DFT results

- orthorhombic ScZrZn₆ [Amm2]: r2SCAN meta-GGA volume-normalised absorption cross-section of a small spherical particle in water over 400–700 nm 18 μm²/μm³, volume-normalised absorption cross-section of a small spherical particle in water over 700–1350 nm 5.2 μm²/μm³